Computed values

We ran r2SCAN meta-GGA on AlPt₅Fe₄ in P4/mmm, tetragonal and found that its modulus of elasticity in shear is 92.1 GPa, its Young's modulus is 242 GPa, its transverse contraction ratio is 0.31, its ρ is 14.5 g cm⁻³, its modulus of hydrostatic compression is 214 GPa and its AU is 0.53.

When ScFe₂F₉ in P3̄m1, trigonal is calculated with r2SCAN+U shifted to the HSE06 gap, the photon energy at which the direct absorption coefficient reaches 1 μm⁻¹ is 5.73 eV, the calculated onset–gap separation (E_onset − E_gap) is 0.02 eV, the photon energy at which the direct absorption coefficient reaches 10 μm⁻¹ is 5.87 eV, the optical absorption coefficient for vertical transitions at a wavelength of 589 nm is 0.00 per μm and the maximum theoretical PV efficiency for a 0.5-micrometer-thick absorber (direct absorption only) is 0.0 %.